{"compound": "Al2O3 on Ga-terminated GaAs(001)", "system": "Ga atom (bonded to 1 O at 1.86 Å, 1 Cl at 2.22 Å and 2 As at 2.41 to 2.42 Å; bonded to the added Cl; 0.8 Å into the GaAs from the interface) at a Ga dangling bond (backed by two As and one O) with added Cl (charge 0; 0.2 Å into the GaAs from the interface) in a stack", "method": "r²SCAN ΔSCF on HSE06 geometries", "remark": "atoms' shifts narrowly missed their lab check; one small model of the interface", "Ga 2p binding energy shift referenced to the average in the interior of defect-free GaAs [eV]": 0.49}
{"compound": "amorphous gallium-zinc oxide (1:2 Ga:Zn)", "system": "Ga atom (with a share of the trapped electrons; neighbours O at 1.89, 1.96 and 1.97 Å; nearest metal Zn at 2.41 Å; 5.71 Å from the defect) at interstitial H (charge -1; as a hydroxyl; nearest metals Zn at 2.2 Å, Zn at 2.4 Å, Zn at 2.4 Å, Zn at 2.5 Å and Zn at 2.6 Å)", "method": "HSE06 ΔSCF on r²SCAN geometries", "remark": "not checked against measurements; a learned potential made the glass; metals trap two of the electrons, and in HSE06 such forms are almost never as stable as charge +1; includes a lasting rearrangement of the glass; without the cell's charged background, about 0.2 eV higher per unit of positive charge", "ΔBE(Ga 2p) relative to the Ga mean in the defect-free film [eV]": -0.47}
{"compound": "amorphous In-Ga-Zn oxide (In:Ga:Zn = 1:2:1)", "system": "Ga atom (neighbours O at 1.91, 1.92, 1.94 and 2.02 Å; H at 1.60 Å; nearest metal Ga at 2.93 Å; 1.6 Å from the defect) at an O vacancy holding one H (charge -1; as H on metal; the missing O was bonded to 1 In and 2 Ga; nearest metals Ga at 1.7 Å, Ga at 2.1 Å, Ga at 2.5 Å, In at 3.2 Å and In at 3.4 Å)", "method": "HSE06 ΔSCF on r²SCAN geometries", "remark": "not checked against measurements; a learned potential made the glass; metals trap two of the electrons, and in HSE06 such forms are almost never as stable as charge +1; includes a lasting rearrangement of the glass; without the cell's charged background, about 0.2 eV higher per unit of positive charge", "ΔBE(Ga 2p) relative to the Ga mean in the defect-free film [eV]": -0.42}
{"compound": "Al₂O₃/GaN(0001)", "system": "Ga atom (bonded to 2 O at 1.84 to 1.97 Å and 2 N at 1.94 to 1.95 Å; 2.1 Å from the defect's centre; 0.3 Å into the GaN from the interface at the Ga face (0001) of GaN) at interstitial H (charge +1; 1.3 Å into the GaN from the interface at the Ga face (0001) of GaN) in a stack", "method": "PBEsol ΔSCF on HSE06 geometries", "remark": "atoms' shifts narrowly missed their lab check; one small model of the interface; the glass has partly ordered", "Ga 2p binding energy shift referenced to the average in the interior of defect-free GaN [eV]": 1.12, "Ga 2p binding energy shift due to initial-state effects, relative to the line averaged over the GaN interior before the defect is introduced [eV]": 0.84, "final-state shift ΔE_fin(Ga 2p) relative to the defect-free GaN interior mean [eV]": 0.28}
{"compound": "amorphous In-Ga-Zn-O (In:Ga:Zn = 1:3:6)", "system": "metal atom (of those within 4 Å) whose 1s level changes most at an O vacancy (charge +2)", "method": "LAK ΔSCF on r²SCAN geometries", "remark": "not checked against measurements; a learned potential made the glass; without the cell's charged background, about 0.2 eV higher per unit of positive charge; most sites include a lasting rearrangement of the glass", "mean Ga 2p core-level binding-energy shift over 7 Ga sites (relative to the Ga mean in the defect-free film) [eV]": 0.42, "lowest Ga 2p binding energy shift among 7 Ga sites with respect to the Ga average in the defect-free film [eV]": -0.20, "highest Ga 2p core-level shift among 7 Ga sites, relative to the mean Ga 2p binding energy of the defect-free film [eV]": 0.76, "mean In 3d core-level binding-energy shift over 6 In sites (relative to the In mean in the defect-free film) [eV]": 0.48, "lowest In 3d binding energy shift among 6 In sites with respect to the In average in the defect-free film [eV]": 0.12, "highest In 3d core-level shift among 6 In sites, relative to the mean In 3d binding energy of the defect-free film [eV]": 0.69}
{"compound": "amorphous Ga-Zn oxide (Ga:Zn = 2:1)", "system": "Ga atom (neighbours O at 1.87, 1.92, 1.93, 1.95 and 1.95 Å; nearest metal Ga at 2.89 Å), defect-free, quenched sample 5", "method": "HSE06 ΔSCF on r²SCAN geometries", "remark": "not checked against measurements; a learned potential made the glass", "ΔBE(Ga 2p) relative to the Ga mean in the defect-free film [eV]": -0.29}
{"compound": "amorphous In-Ga-Zn oxide (In:Ga:Zn = 3:1:1)", "system": "metal with a share of the trapped electrons at an O vacancy holding one H (charge -1; with two electrons trapped on metals)", "method": "r²SCAN ΔSCF", "remark": "not checked against measurements; a learned potential made the glass; without the cell's charged background, about 0.2 eV higher per unit of positive charge; most sites may ionize in a larger cell; some sites aren't minima in HSE06; some sites include a lasting rearrangement of the glass; most sites are probably less stable than at charge +1", "mean Ga 2p core-level binding-energy shift over 14 Ga sites (relative to the Ga mean in the defect-free film) [eV]": -0.45, "lowest Ga 2p binding energy shift among 14 Ga sites with respect to the Ga average in the defect-free film [eV]": -0.92, "highest Ga 2p core-level shift among 14 Ga sites, relative to the mean Ga 2p binding energy of the defect-free film [eV]": 0.11}
{"compound": "amorphous In-Ga oxide (In:Ga = 1:2)", "system": "Ga atom (with a share of the trapped electrons; neighbours O at 1.85, 1.92 and 1.92 Å; nearest metal In at 2.57 Å; 5.11 Å from the defect) at an O vacancy holding one H (charge -1; as H on metal; the missing O was bonded to 1 In and 3 Ga; nearest metals Ga at 1.4 Å, Ga at 2.0 Å, Ga at 2.3 Å, In at 3.1 Å and Ga at 3.3 Å)", "method": "LAK ΔSCF on r²SCAN geometries", "remark": "not checked against measurements; a learned potential made the glass; metals trap two of the electrons, and in HSE06 such forms are almost never as stable as charge +1; without the cell's charged background, about 0.2 eV higher per unit of positive charge", "ΔBE(Ga 2p) relative to the Ga mean in the defect-free film [eV]": -0.69}
{"compound": "amorphous indium-gallium oxide (1:5 In:Ga)", "system": "Ga atom (neighbours O at 1.78, 1.82, 1.89 and 1.94 Å; nearest metal Ga at 2.66 Å; 3.71 Å from the defect) at an O vacancy (charge +2; the missing O was bonded to 2 In and 2 Ga; nearest metals Ga at 1.7 Å, Ga at 2.2 Å, In at 2.5 Å, In at 2.9 Å and Ga at 3.1 Å)", "method": "LAK ΔSCF on r²SCAN geometries", "remark": "not checked against measurements; a learned potential made the glass; includes a lasting rearrangement of the glass; without the cell's charged background, about 0.2 eV higher per unit of positive charge", "ΔBE(Ga 2p) relative to the Ga mean in the defect-free film [eV]": 0.60}
{"compound": "fully strained Al₀.₂₅Ga₀.₇₅N epilayer on GaN(0001)", "system": "Ga atom (bonded to 3 N at 1.95 to 2.00 Å; 1.9 Å from the defect's centre; 3.5 Å into the GaN from the interface at the Ga face (0001) of GaN) at an N vacancy (charge 0; spin moment 1 μB; 4.2 Å into the GaN from the interface at the Ga face (0001) of GaN) in a stack", "method": "HSE06 ΔSCF", "remark": "atoms' shifts narrowly missed their lab check; one small model of the interface; the alloy is an ordered stand-in; the mean of any spin-split line", "Ga 2p binding energy shift with respect to the same atom without the defect [eV]": -0.23}
{"compound": "amorphous In-Ga-Zn oxide (In:Ga:Zn = 2:1:2)", "system": "Ga atom (neighbours O at 1.81, 1.84 and 1.93 Å; H at 1.60 Å; nearest metal Ga at 3.05 Å; 1.6 Å from the defect) at an O vacancy holding two H (charge +2; as one H on metal and a hydroxyl; the missing O was bonded to 1 In, 1 Ga and 1 Zn; nearest metals Ga at 1.7 Å, In at 2.3 Å, Zn at 2.4 Å, In at 3.3 Å and Zn at 3.4 Å)", "method": "HSE06 ΔSCF on r²SCAN geometries", "remark": "not checked against measurements; a learned potential made the glass; without the cell's charged background, about 0.2 eV higher per unit of positive charge", "ΔBE(Ga 2p) relative to the Ga mean in the defect-free film [eV]": 0.55}
{"compound": "amorphous gallium-zinc oxide (1:1 Ga:Zn)", "system": "Ga atom (neighbours O at 1.81, 1.82, 1.84 and 1.89 Å; nearest metal Zn at 3.03 Å), undefected host, quenched structure no. 8", "method": "LAK ΔSCF on r²SCAN geometries", "remark": "not checked against measurements; a learned potential made the glass", "ΔBE(Ga 2p) relative to the Ga mean in the defect-free film [eV]": 0.36}